Relaxed structures from a DFT study of these cases:
- H2 adsorbed on amorphous HfO2 with 6.7 OH per nm², carrying the product of Mo(cht)(CO)3 → Mo(cht)(CO)2* + CO
- the reaction Mo(cht)(CO)2* + H2 → Mo(cht)(CO)2(H2) (which leaves the surface) on amorphous HfO2 with 6.7 OH per nm², carrying the product of Mo(cht)(CO)3 → Mo(cht)(CO)2* + CO
- the reaction Mo(cht)(CO)2* + H2 → MoH(cht)(CO)2* + H* (with that H on an atom that held the fragment, with further changes of bonds) on amorphous HfO2 with 6.7 OH per nm², carrying the product of Mo(cht)(CO)3 → Mo(cht)(CO)2* + CO
- the reaction Mo(cht)(CO)2* + H2 → MoH(CO)2(cht·H)* on amorphous HfO2 with 6.7 OH per nm², carrying the product of Mo(cht)(CO)3 → Mo(cht)(CO)2* + CO
- the reaction Mo(cht)(CO)2* + H2 → Mo(cht)(CO)(H2)* + CO (with further changes of bonds) on amorphous HfO2 with 6.7 OH per nm², carrying the product of Mo(cht)(CO)3 → Mo(cht)(CO)2* + CO

They can include metastable forms and reference structures, such as a clean host or a free molecule. Learned potentials proposed many of the starting structures, and made any amorphous part.

A slab (C9H22Hf28MoO65), relaxed in r2SCAN+rVV10 with the first 49 atoms held:
125
Lattice="11.0452 0 0 -0.3012 10.8186 0 0 0 30" pbc="T T F"
H 3.936 6.808 6
O 4.146 7.474 6.655
H 0.503 1.544 7.021
H 2.618 3.776 7.006
O 1.034 0.885 7.479
O 1.971 3.436 7.627
H 6.892 8.544 7.691
O 1.544 9.102 7.87
O 9.528 8.735 8.066
Hf 3.057 7.979 8.209
H 4.377 10.627 8.22
O 2.018 6.307 8.3
O 4.565 9.685 8.312
O 6.901 8.256 8.61
Hf -0.088 9.996 8.558
O 10.165 4.413 8.75
Hf 2.333 1.742 8.914
O 4.261 1.958 8.916
Hf 1.026 4.792 8.981
H 6.879 6.044 8.958
O 9.872 0.572 9.287
O 6.962 5.309 9.578
O 7.57 2.533 9.751
Hf 8.725 8.243 9.782
O 1.72 0.124 9.932
Hf 5.617 9.168 10.042
O 1.548 3.061 10.13
Hf 8.717 4.309 10.109
O 3.958 7.954 10.117
Hf 5.618 2.347 10.356
O 9.403 6.454 10.39
O 10.53 9.066 10.431
O 5.564 0.263 10.567
Hf 8.797 1.012 10.78
O 7.66 9.826 10.836
O 0.983 5.385 10.872
O 5.046 4.194 10.951
O 6.887 7.56 10.973
O 9.74 2.813 11.216
Hf 6.206 5.764 11.69
O 1.466 8.172 11.661
Hf 0.732 10.249 11.7
Hf -0.152 6.857 11.828
Hf 0.517 3.438 11.92
O 7.726 4.499 11.956
O 4.279 2.08 12.061
O 6.846 1.814 12.203
Hf 3.387 7.977 12.179
O 5.192 9.052 12.168
O 9.95 0.154 12.278
O 0.977 1.469 12.342
O 4.18 6.115 12.327
O 2.776 10.169 12.543
Hf 5.171 0.307 12.629
O 10.317 5.042 12.632
Hf 7.383 8.722 12.748
Hf 4.038 4.001 12.783
O 9.407 8.086 12.782
O 2.099 3.884 13.147
O 6.726 6.919 13.475
O 6.671 10.461 13.527
Hf 7.496 3.126 13.606
O 5.792 4.24 13.612
O 0.424 9.914 13.743
O 0.377 6.894 13.925
Hf 10.8 1.07 13.993
O 8.865 1.695 14.221
O -0.045 3.138 14.181
O 3.057 8.131 14.227
O 4.367 0.266 14.478
Hf 10.231 5.105 14.632
O 8.253 4.745 14.723
Hf 10.175 8.548 14.731
Hf 2.261 10.094 14.725
O 8.014 8.798 14.829
H 5.833 4.844 14.936
O 3.282 5.222 14.98
O 1.586 1.21 15.073
Hf 1.894 3.307 15.138
Hf 7.921 0.144 15.195
O 6.605 1.882 15.155
O 3.904 2.861 15.245
Hf 1.976 6.793 15.335
Hf 7.431 6.679 15.358
O 9.473 6.822 15.649
O 9.677 10.536 15.573
O 0.851 5.075 15.743
O 1.025 8.603 15.834
O 5.922 5.288 15.856
Hf 4.943 1.329 16.082
O 6.083 10.539 16.537
O 9.869 3.652 16.737
O 3.197 10.618 16.675
Hf 4.198 4.688 16.787
H 5.997 9.593 16.768
O 6.639 7.649 16.934
C 10 2.502 16.98
O 2.349 3.598 17.224
O 2.96 6.475 17.15
H 6.064 7.129 17.519
Mo 9.994 0.697 17.588
O 4.953 2.826 17.595
H 1.661 4.189 17.555
H 10.375 8.452 17.638
H 1.22 9.698 17.644
H 2.904 10.371 17.552
C 8.21 1.259 17.98
H 3.18 6.913 17.975
H 5.705 2.788 18.197
C 0.476 10.104 18.313
C 10.351 9.265 18.359
H 1.902 1.074 18.522
O 7.232 1.692 18.467
O 4.924 5.591 18.458
C 0.98 0.574 18.806
H 8.384 8.74 18.869
H 5.586 5.175 19.014
C 9.21 9.409 19.091
C 0.011 1.379 19.475
H 0.26 2.426 19.605
C 9.783 0.927 19.858
H 9.125 1.696 20.247
C 9.118 10.332 20.271
H 8.096 10.338 20.649
H 9.762 9.973 21.084

A slab (C9H24Hf28MoO65), relaxed in r2SCAN+rVV10 with the first 49 atoms held:
127
Lattice="11.0452 0 0 -0.3012 10.8186 0 0 0 30" pbc="T T F"
H 3.936 6.808 6
O 4.146 7.474 6.655
H 0.503 1.544 7.021
H 2.618 3.776 7.006
O 1.034 0.885 7.479
O 1.971 3.436 7.627
H 6.892 8.544 7.691
O 1.544 9.102 7.87
O 9.528 8.735 8.066
Hf 3.057 7.979 8.209
H 4.377 10.627 8.22
O 2.018 6.307 8.3
O 4.565 9.685 8.312
O 6.901 8.256 8.61
Hf -0.088 9.996 8.558
O 10.165 4.413 8.75
Hf 2.333 1.742 8.914
O 4.261 1.958 8.916
Hf 1.026 4.792 8.981
H 6.879 6.044 8.958
O 9.872 0.572 9.287
O 6.962 5.309 9.578
O 7.57 2.533 9.751
Hf 8.725 8.243 9.782
O 1.72 0.124 9.932
Hf 5.617 9.168 10.042
O 1.548 3.061 10.13
Hf 8.717 4.309 10.109
O 3.958 7.954 10.117
Hf 5.618 2.347 10.356
O 9.403 6.454 10.39
O 10.53 9.066 10.431
O 5.564 0.263 10.567
Hf 8.797 1.012 10.78
O 7.66 9.826 10.836
O 0.983 5.385 10.872
O 5.046 4.194 10.951
O 6.887 7.56 10.973
O 9.74 2.813 11.216
Hf 6.206 5.764 11.69
O 1.466 8.172 11.661
Hf 0.732 10.249 11.7
Hf -0.152 6.857 11.828
Hf 0.517 3.438 11.92
O 7.726 4.499 11.956
O 4.279 2.08 12.061
O 6.846 1.814 12.203
Hf 3.387 7.977 12.179
O 5.192 9.052 12.168
O 9.928 0.169 12.292
O 0.968 1.481 12.35
O 4.183 6.122 12.351
O 2.763 10.191 12.538
Hf 5.167 0.305 12.637
O 10.292 5.049 12.595
Hf 7.381 8.725 12.745
Hf 4.035 3.96 12.837
O 9.401 8.096 12.779
O 2.065 3.979 13.168
O 6.755 6.908 13.475
O 6.68 10.465 13.526
Hf 7.499 3.123 13.605
O 5.821 4.281 13.607
O 0.412 9.925 13.734
O 0.378 6.906 13.908
Hf 10.775 1.071 13.996
O -0.079 3.157 14.18
O 3.032 8.141 14.226
O 8.852 1.689 14.321
O 4.425 0.093 14.512
Hf 10.249 5.148 14.574
Hf 10.157 8.569 14.722
Hf 2.238 10.094 14.736
O 8.309 4.692 14.794
O 7.989 8.8 14.833
O 3.847 2.807 14.891
H 5.848 4.827 14.925
O 1.538 1.229 15.069
O 6.528 1.88 15.053
Hf 1.851 3.323 15.142
O 3.304 5.277 15.068
Hf 7.872 0.134 15.221
Hf 1.957 6.819 15.345
Hf 7.428 6.68 15.355
O 9.469 6.834 15.621
O 9.669 10.492 15.569
O 0.831 5.101 15.739
O 1.01 8.627 15.832
O 5.951 5.279 15.852
Hf 4.83 1.427 15.975
O 6.024 10.703 16.615
O 3.309 0.011 16.699
Hf 4.236 4.862 16.846
O 6.541 7.688 16.851
H 5.871 9.773 16.859
O 0.02 3.063 17.087
O 2.615 3.505 17.157
O 2.912 6.566 17.199
H 2.58 0.315 17.251
C 10.723 1.957 17.326
O 5.138 2.98 17.428
H 5.991 7.182 17.474
H 10.293 7.95 17.506
Mo 10.029 0.271 17.722
C 8.534 1.48 17.688
H 6.082 2.998 17.653
H 1.877 3.783 17.711
H 8.207 4.966 17.762
O 7.79 2.361 17.924
H 8.304 5.651 18.046
H 3.082 7.079 17.992
H 1.156 9.132 18.123
H 8.076 8.229 18.207
C 10.123 8.693 18.279
O 4.977 5.807 18.477
C 0.246 9.457 18.611
C 8.831 8.822 18.711
H 5.673 5.379 18.984
H 1.608 0.269 19.436
C 0.322 10.633 19.366
C 9.245 0.222 19.847
C 10.604 0.569 19.924
C 8.402 9.626 19.903
H 7.313 9.675 19.915
H 8.558 0.988 20.188
H 10.863 1.556 20.288
H 8.711 9.129 20.833

A slab (C9H24Hf28MoO65), relaxed in r2SCAN+rVV10 with the first 49 atoms held:
127
Lattice="11.0452 0 0 -0.3012 10.8186 0 0 0 30" pbc="T T F"
H 3.936 6.808 6
O 4.146 7.474 6.655
H 0.503 1.544 7.021
H 2.618 3.776 7.006
O 1.034 0.885 7.479
O 1.971 3.436 7.627
H 6.892 8.544 7.691
O 1.544 9.102 7.87
O 9.528 8.735 8.066
Hf 3.057 7.979 8.209
H 4.377 10.627 8.22
O 2.018 6.307 8.3
O 4.565 9.685 8.312
O 6.901 8.256 8.61
Hf -0.088 9.996 8.558
O 10.165 4.413 8.75
Hf 2.333 1.742 8.914
O 4.261 1.958 8.916
Hf 1.026 4.792 8.981
H 6.879 6.044 8.958
O 9.872 0.572 9.287
O 6.962 5.309 9.578
O 7.57 2.533 9.751
Hf 8.725 8.243 9.782
O 1.72 0.124 9.932
Hf 5.617 9.168 10.042
O 1.548 3.061 10.13
Hf 8.717 4.309 10.109
O 3.958 7.954 10.117
Hf 5.618 2.347 10.356
O 9.403 6.454 10.39
O 10.53 9.066 10.431
O 5.564 0.263 10.567
Hf 8.797 1.012 10.78
O 7.66 9.826 10.836
O 0.983 5.385 10.872
O 5.046 4.194 10.951
O 6.887 7.56 10.973
O 9.74 2.813 11.216
Hf 6.206 5.764 11.69
O 1.466 8.172 11.661
Hf 0.732 10.249 11.7
Hf -0.152 6.857 11.828
Hf 0.517 3.438 11.92
O 7.726 4.499 11.956
O 4.279 2.08 12.061
O 6.846 1.814 12.203
Hf 3.387 7.977 12.179
O 5.192 9.052 12.168
O 9.959 0.155 12.264
O 0.991 1.471 12.342
O 4.177 6.115 12.327
O 2.786 10.172 12.545
Hf 5.154 0.301 12.637
O 10.318 5.046 12.628
Hf 7.385 8.724 12.745
Hf 4.031 4.004 12.772
O 9.408 8.085 12.783
O 2.098 3.876 13.155
O 6.718 6.923 13.467
O 6.668 10.459 13.525
Hf 7.484 3.122 13.606
O 5.778 4.235 13.611
O 0.435 9.91 13.738
O 0.373 6.891 13.94
Hf 10.799 1.082 13.971
O 8.86 1.698 14.22
O -0.045 3.146 14.172
O 3.033 8.118 14.234
O 4.393 0.202 14.511
Hf 10.218 5.111 14.629
O 8.239 4.756 14.692
Hf 10.178 8.539 14.735
O 8.012 8.801 14.829
Hf 2.253 10.08 14.751
H 5.825 4.834 14.931
O 3.264 5.203 15.003
O 1.547 1.201 15.117
O 6.593 1.866 15.137
Hf 7.908 0.143 15.192
Hf 1.889 3.321 15.156
O 3.898 2.839 15.278
Hf 7.411 6.683 15.346
Hf 1.97 6.785 15.367
O 9.687 10.54 15.492
O 9.453 6.818 15.645
O 0.83 5.06 15.767
O 5.919 5.28 15.85
O 1.013 8.617 15.862
Hf 4.938 1.319 16.104
O 6.127 10.583 16.61
O 9.731 3.666 16.691
O 3.131 10.662 16.705
C 9.964 2.52 16.818
Hf 4.22 4.67 16.81
H 6.031 9.633 16.833
O 6.541 7.681 16.862
O 2.392 3.573 17.239
O 2.979 6.465 17.16
Mo 10.234 0.698 17.38
H 5.982 7.167 17.467
H 2.606 10.677 17.509
O 5.091 2.82 17.596
H 10.253 8.342 17.576
H 1.715 4.107 17.672
H 3.176 6.916 17.985
C 8.591 1.248 18.131
H 0.067 1.986 18.055
H 5.873 2.797 18.163
H 0.819 9.862 18.16
C 9.951 9.047 18.346
O 4.937 5.576 18.469
H 8.112 8.02 18.503
O 7.619 1.718 18.597
C -0.112 9.933 18.729
H 5.589 5.171 19.044
C 8.786 8.57 19.163
H 7.269 10.081 19.298
C 0.026 0.246 19.574
H 0.939 0.801 19.759
H 9.21 7.827 19.853
C 7.942 9.546 19.98
C 10.081 0.386 20.639
H 7.277 8.944 20.607
C 8.625 10.553 20.846
H 10.334 1.157 21.363
H 8.364 0.033 21.725

A slab (C9H24Hf28MoO65), relaxed in r2SCAN+rVV10 with the first 49 atoms held:
127
Lattice="11.0452 0 0 -0.3012 10.8186 0 0 0 30" pbc="T T F"
H 3.936 6.808 6
O 4.146 7.474 6.655
H 0.503 1.544 7.021
H 2.618 3.776 7.006
O 1.034 0.885 7.479
O 1.971 3.436 7.627
H 6.892 8.544 7.691
O 1.544 9.102 7.87
O 9.528 8.735 8.066
Hf 3.057 7.979 8.209
H 4.377 10.627 8.22
O 2.018 6.307 8.3
O 4.565 9.685 8.312
O 6.901 8.256 8.61
Hf -0.088 9.996 8.558
O 10.165 4.413 8.75
Hf 2.333 1.742 8.914
O 4.261 1.958 8.916
Hf 1.026 4.792 8.981
H 6.879 6.044 8.958
O 9.872 0.572 9.287
O 6.962 5.309 9.578
O 7.57 2.533 9.751
Hf 8.725 8.243 9.782
O 1.72 0.124 9.932
Hf 5.617 9.168 10.042
O 1.548 3.061 10.13
Hf 8.717 4.309 10.109
O 3.958 7.954 10.117
Hf 5.618 2.347 10.356
O 9.403 6.454 10.39
O 10.53 9.066 10.431
O 5.564 0.263 10.567
Hf 8.797 1.012 10.78
O 7.66 9.826 10.836
O 0.983 5.385 10.872
O 5.046 4.194 10.951
O 6.887 7.56 10.973
O 9.74 2.813 11.216
Hf 6.206 5.764 11.69
O 1.466 8.172 11.661
Hf 0.732 10.249 11.7
Hf -0.152 6.857 11.828
Hf 0.517 3.438 11.92
O 7.726 4.499 11.956
O 4.279 2.08 12.061
O 6.846 1.814 12.203
Hf 3.387 7.977 12.179
O 5.192 9.052 12.168
O 9.947 0.156 12.276
O 0.973 1.472 12.332
O 4.182 6.117 12.329
O 2.782 10.171 12.538
Hf 5.17 0.306 12.63
O 10.316 5.048 12.635
Hf 7.385 8.718 12.747
Hf 4.04 3.999 12.783
O 9.406 8.088 12.779
O 2.099 3.896 13.14
O 6.733 6.912 13.474
O 6.675 10.458 13.523
Hf 7.493 3.122 13.612
O 5.794 4.244 13.612
O 0.429 9.915 13.739
O 0.378 6.904 13.929
Hf 10.795 1.076 13.985
O 8.858 1.694 14.231
O -0.049 3.145 14.181
O 3.048 8.132 14.23
O 4.381 0.24 14.487
Hf 10.232 5.105 14.635
Hf 10.177 8.545 14.728
Hf 2.265 10.089 14.721
O 8.26 4.725 14.751
O 8.007 8.792 14.833
H 5.827 4.844 14.934
O 1.598 1.232 15.032
O 3.273 5.228 14.991
Hf 1.895 3.328 15.13
Hf 7.907 0.136 15.194
O 6.593 1.871 15.152
O 3.907 2.862 15.233
Hf 7.429 6.674 15.36
Hf 1.968 6.806 15.355
O 9.676 10.53 15.531
O 9.469 6.821 15.647
O 0.849 5.088 15.745
O 5.916 5.289 15.853
O 1.012 8.623 15.855
Hf 4.925 1.329 16.087
O 6.066 10.539 16.54
O 3.142 10.634 16.677
Hf 4.198 4.693 16.793
H 5.964 9.593 16.762
O 10.007 3.582 16.861
O 6.624 7.651 16.925
H 0.974 0.636 17.012
C 10.125 2.421 17.082
O 2.365 3.58 17.213
O 2.958 6.478 17.165
H 0.581 10.706 17.205
Mo 10.082 0.594 17.53
H 6.058 7.128 17.517
H 2.686 10.472 17.507
O 4.99 2.836 17.59
H 1.665 4.122 17.597
H 10.371 8.122 17.731
C 8.305 1.181 17.976
H 3.215 6.936 17.968
H 5.767 2.81 18.158
H 8.162 8.866 18.335
O 7.339 1.704 18.389
O 4.933 5.605 18.455
C 10.265 8.849 18.533
C 9.018 9.249 18.887
H 5.6 5.196 19.009
H 1.197 8.429 19.349
C 0.434 9.198 19.268
C 0.076 0.762 19.617
C 0.679 10.433 19.746
C 9.734 0.65 19.825
H 0.528 1.734 19.776
C 8.801 10.122 20.099
H 9.199 1.531 20.162
H 1.639 10.632 20.216
H 7.735 10.246 20.286
H 9.255 9.657 20.985

A slab (C9H24Hf28MoO65), relaxed in r2SCAN+rVV10 with the first 49 atoms held:
127
Lattice="11.0452 0 0 -0.3012 10.8186 0 0 0 30" pbc="T T F"
H 3.936 6.808 6
O 4.146 7.474 6.655
H 0.503 1.544 7.021
H 2.618 3.776 7.006
O 1.034 0.885 7.479
O 1.971 3.436 7.627
H 6.892 8.544 7.691
O 1.544 9.102 7.87
O 9.528 8.735 8.066
Hf 3.057 7.979 8.209
H 4.377 10.627 8.22
O 2.018 6.307 8.3
O 4.565 9.685 8.312
O 6.901 8.256 8.61
Hf -0.088 9.996 8.558
O 10.165 4.413 8.75
Hf 2.333 1.742 8.914
O 4.261 1.958 8.916
Hf 1.026 4.792 8.981
H 6.879 6.044 8.958
O 9.872 0.572 9.287
O 6.962 5.309 9.578
O 7.57 2.533 9.751
Hf 8.725 8.243 9.782
O 1.72 0.124 9.932
Hf 5.617 9.168 10.042
O 1.548 3.061 10.13
Hf 8.717 4.309 10.109
O 3.958 7.954 10.117
Hf 5.618 2.347 10.356
O 9.403 6.454 10.39
O 10.53 9.066 10.431
O 5.564 0.263 10.567
Hf 8.797 1.012 10.78
O 7.66 9.826 10.836
O 0.983 5.385 10.872
O 5.046 4.194 10.951
O 6.887 7.56 10.973
O 9.74 2.813 11.216
Hf 6.206 5.764 11.69
O 1.466 8.172 11.661
Hf 0.732 10.249 11.7
Hf -0.152 6.857 11.828
Hf 0.517 3.438 11.92
O 7.726 4.499 11.956
O 4.279 2.08 12.061
O 6.846 1.814 12.203
Hf 3.387 7.977 12.179
O 5.192 9.052 12.168
O 9.967 0.162 12.258
O 0.989 1.475 12.343
O 4.173 6.113 12.325
O 2.802 10.174 12.547
Hf 5.149 0.302 12.631
O 10.31 5.04 12.617
Hf 7.378 8.696 12.744
Hf 4.026 4.011 12.757
O 9.404 8.089 12.784
O 2.096 3.863 13.158
O 6.718 6.89 13.464
O 6.685 10.46 13.49
Hf 7.481 3.129 13.611
O 5.762 4.224 13.618
O 0.461 9.9 13.73
O 0.388 6.877 13.925
Hf 10.801 1.062 13.993
O 8.868 1.724 14.239
O -0.053 3.15 14.219
O 3.03 8.116 14.238
O 4.409 0.21 14.519
Hf 10.221 5.128 14.611
O 8.253 4.738 14.74
Hf 10.161 8.576 14.738
O 7.947 8.757 14.828
Hf 2.258 10.088 14.754
H 5.795 4.864 14.935
O 3.226 5.185 15.01
Hf 7.924 0.133 15.13
O 1.576 1.219 15.095
O 6.592 1.865 15.135
Hf 1.876 3.335 15.161
O 3.899 2.847 15.366
Hf 7.421 6.69 15.369
Hf 1.951 6.796 15.369
O 9.637 10.506 15.382
O 9.462 6.832 15.634
O 0.789 5.071 15.801
O 5.885 5.308 15.852
O 1.002 8.618 15.872
Hf 4.952 1.312 16.113
O 3.169 10.616 16.706
O 6.212 10.625 16.658
Hf 4.205 4.646 16.817
O 9.683 3.48 16.899
H 6.117 9.683 16.906
O 6.651 7.651 16.961
O 2.989 6.458 17.159
O 2.325 3.622 17.266
H 2.704 10.477 17.535
C 9.677 2.57 17.63
O 5.059 2.781 17.646
H 1.658 4.254 17.565
H 6.085 7.134 17.555
H 0.511 10.009 17.72
H 8.321 0.407 17.937
H 1.598 1.415 17.945
H 3.207 6.908 17.979
H 8.56 10.588 18.018
H 5.609 2.809 18.436
O 4.916 5.504 18.508
C 0.244 10.529 18.637
C 1.003 1.033 18.768
Mo 9.723 1.131 18.92
H 5.58 5.104 19.072
H 9.989 8.904 19.073
H 0.928 3.023 19.511
C 10.389 9.817 19.507
C 8.129 2.044 19.609
C 0.623 2.008 19.739
O 7.191 2.642 19.951
C 9.875 10.201 20.72
C 10.806 1.784 20.82
H 9.103 9.57 21.144
H 10.487 2.67 21.356
C 10.74 0.479 21.587
H 0.682 0.2 21.978
H 10.084 0.614 22.446

A slab (C9H22Hf28MoO65), relaxed in r2SCAN+rVV10 with the first 49 atoms held:
125
Lattice="11.0452 0 0 -0.3012 10.8186 0 0 0 30" pbc="T T F"
H 3.936 6.808 6
O 4.146 7.474 6.655
H 0.503 1.544 7.021
H 2.618 3.776 7.006
O 1.034 0.885 7.479
O 1.971 3.436 7.627
H 6.892 8.544 7.691
O 1.544 9.102 7.87
O 9.528 8.735 8.066
Hf 3.057 7.979 8.209
H 4.377 10.627 8.22
O 2.018 6.307 8.3
O 4.565 9.685 8.312
O 6.901 8.256 8.61
Hf -0.088 9.996 8.558
O 10.165 4.413 8.75
Hf 2.333 1.742 8.914
O 4.261 1.958 8.916
Hf 1.026 4.792 8.981
H 6.879 6.044 8.958
O 9.872 0.572 9.287
O 6.962 5.309 9.578
O 7.57 2.533 9.751
Hf 8.725 8.243 9.782
O 1.72 0.124 9.932
Hf 5.617 9.168 10.042
O 1.548 3.061 10.13
Hf 8.717 4.309 10.109
O 3.958 7.954 10.117
Hf 5.618 2.347 10.356
O 9.403 6.454 10.39
O 10.53 9.066 10.431
O 5.564 0.263 10.567
Hf 8.797 1.012 10.78
O 7.66 9.826 10.836
O 0.983 5.385 10.872
O 5.046 4.194 10.951
O 6.887 7.56 10.973
O 9.74 2.813 11.216
Hf 6.206 5.764 11.69
O 1.466 8.172 11.661
Hf 0.732 10.249 11.7
Hf -0.152 6.857 11.828
Hf 0.517 3.438 11.92
O 7.726 4.499 11.956
O 4.279 2.08 12.061
O 6.846 1.814 12.203
Hf 3.387 7.977 12.179
O 5.192 9.052 12.168
O 10 0.178 12.225
O 1.021 1.491 12.339
O 4.166 6.138 12.364
O 2.795 10.199 12.544
Hf 5.236 0.321 12.621
O 10.283 5.049 12.596
Hf 4.032 3.939 12.812
O 9.39 8.098 12.801
Hf 7.377 8.691 12.773
O 2.061 4.034 13.142
O 6.737 6.894 13.476
O 6.72 10.464 13.548
Hf 7.482 3.152 13.61
O 5.804 4.334 13.588
O 0.483 9.859 13.753
O 0.384 6.881 13.93
Hf 10.769 1.072 13.956
O -0.063 3.158 14.18
O 8.842 1.751 14.302
O 2.912 8.167 14.286
O 4.453 0.186 14.471
Hf 10.223 5.139 14.581
Hf 2.309 10.186 14.663
O 3.866 2.836 14.76
O 8.281 4.679 14.841
Hf 10.111 8.584 14.77
H 5.749 4.915 14.883
O 7.908 8.735 14.905
O 1.554 1.244 15.049
O 6.529 1.941 15.07
Hf 1.864 3.343 15.087
Hf 7.881 0.171 15.247
O 3.162 5.226 15.16
O 9.603 10.52 15.201
Hf 7.436 6.692 15.407
Hf 1.881 6.814 15.388
O 9.456 6.797 15.596
O 0.74 5.008 15.844
O 5.835 5.362 15.821
Hf 4.798 1.513 15.963
O 0.765 8.457 16.13
O 6.269 0.04 16.616
O 3.096 10.782 16.636
Hf 4.207 4.887 16.891
O 2.716 3.329 17.092
O 3.077 6.713 17.121
H 5.828 10.036 17.1
O 6.861 7.444 17.156
H 2.726 0.105 17.312
O 5.286 3.062 17.392
H 6.24 3.2 17.389
O 8.426 10.539 17.504
C 9.415 9.889 17.632
H 6.218 6.999 17.728
H 2.242 2.946 17.839
H 3.217 7.29 17.874
H 9.579 5.95 17.993
H 0.856 5.912 18.071
C 0.751 0.013 18.19
Mo -0.052 9 18.178
O 0.993 1.165 18.262
O 4.861 5.701 18.623
C 10.048 6.569 18.748
C 0.366 6.575 18.777
H 5.419 5.171 19.198
H 8.135 7.212 19.37
H 2.303 7.102 19.541
C 1.26 7.395 19.552
C 9.16 7.257 19.739
C 9.54 8.717 19.89
H 8.698 9.393 19.996
C 0.956 8.534 20.303
C 10.747 9.18 20.447
H 9.194 6.744 20.711
H 1.805 9.044 20.747
H -0.281 10.156 20.919

A slab (C9H24Hf28MoO65), relaxed in r2SCAN+rVV10 with the first 49 atoms held:
127
Lattice="11.0452 0 0 -0.3012 10.8186 0 0 0 30" pbc="T T F"
H 3.936 6.808 6
O 4.146 7.474 6.655
H 0.503 1.544 7.021
H 2.618 3.776 7.006
O 1.034 0.885 7.479
O 1.971 3.436 7.627
H 6.892 8.544 7.691
O 1.544 9.102 7.87
O 9.528 8.735 8.066
Hf 3.057 7.979 8.209
H 4.377 10.627 8.22
O 2.018 6.307 8.3
O 4.565 9.685 8.312
O 6.901 8.256 8.61
Hf -0.088 9.996 8.558
O 10.165 4.413 8.75
Hf 2.333 1.742 8.914
O 4.261 1.958 8.916
Hf 1.026 4.792 8.981
H 6.879 6.044 8.958
O 9.872 0.572 9.287
O 6.962 5.309 9.578
O 7.57 2.533 9.751
Hf 8.725 8.243 9.782
O 1.72 0.124 9.932
Hf 5.617 9.168 10.042
O 1.548 3.061 10.13
Hf 8.717 4.309 10.109
O 3.958 7.954 10.117
Hf 5.618 2.347 10.356
O 9.403 6.454 10.39
O 10.53 9.066 10.431
O 5.564 0.263 10.567
Hf 8.797 1.012 10.78
O 7.66 9.826 10.836
O 0.983 5.385 10.872
O 5.046 4.194 10.951
O 6.887 7.56 10.973
O 9.74 2.813 11.216
Hf 6.206 5.764 11.69
O 1.466 8.172 11.661
Hf 0.732 10.249 11.7
Hf -0.152 6.857 11.828
Hf 0.517 3.438 11.92
O 7.726 4.499 11.956
O 4.279 2.08 12.061
O 6.846 1.814 12.203
Hf 3.387 7.977 12.179
O 5.192 9.052 12.168
O 9.943 0.165 12.28
O 0.979 1.478 12.347
O 4.185 6.12 12.339
O 2.764 10.183 12.538
Hf 5.178 0.305 12.631
O 10.304 5.049 12.623
Hf 7.383 8.721 12.749
Hf 4.048 3.976 12.815
O 9.405 8.094 12.784
O 2.088 3.958 13.138
O 6.742 6.915 13.48
O 6.687 10.464 13.524
Hf 7.501 3.129 13.604
O 5.816 4.274 13.609
O 0.413 9.921 13.737
O 0.373 6.901 13.92
Hf 10.782 1.071 13.992
O -0.056 3.147 14.168
O 3.048 8.138 14.227
O 8.857 1.695 14.267
O 4.417 0.128 14.495
Hf 10.241 5.12 14.615
Hf 10.164 8.561 14.729
Hf 2.245 10.093 14.725
O 8.279 4.717 14.771
O 8.004 8.799 14.839
H 5.836 4.843 14.944
O 3.879 2.822 15
O 3.302 5.26 15.024
O 1.551 1.226 15.07
O 6.569 1.885 15.1
Hf 1.883 3.314 15.1
Hf 7.894 0.141 15.214
Hf 1.962 6.809 15.334
Hf 7.438 6.675 15.364
O 9.479 6.827 15.643
O 9.672 10.528 15.57
O 0.856 5.077 15.729
O 1.024 8.622 15.826
O 5.929 5.288 15.867
Hf 4.877 1.383 16.004
O 6.018 10.608 16.552
O 3.316 0.006 16.697
Hf 4.196 4.793 16.822
H 5.912 9.675 16.814
O 10.101 3.529 16.905
O 6.653 7.642 16.939
C 10.17 2.374 17.131
H 2.578 0.394 17.18
O 2.425 3.555 17.17
O 2.901 6.516 17.184
O 4.977 2.912 17.497
H 6.069 7.137 17.531
H 10.4 8.278 17.523
Mo 10.002 0.546 17.642
H 1.704 4.071 17.553
C 8.274 1.316 17.87
H 5.832 2.871 17.948
H 1.283 9.486 17.939
H 3.105 7.037 17.964
O 7.349 1.924 18.271
C 10.283 9.039 18.288
O 4.94 5.718 18.464
H 8.263 8.497 18.484
H 3.99 9.16 18.476
C 0.415 9.848 18.474
H 4.343 8.651 18.894
C 9.052 9.136 18.87
H 5.618 5.289 18.991
C 0.839 0.263 19.113
H 1.814 0.742 19.068
C 10.843 1.029 19.709
C 9.524 0.577 19.871
H 0.042 2.049 19.982
C 8.796 9.958 20.099
H 8.832 1.32 20.25
H 7.73 9.948 20.324
H 9.315 9.522 20.962
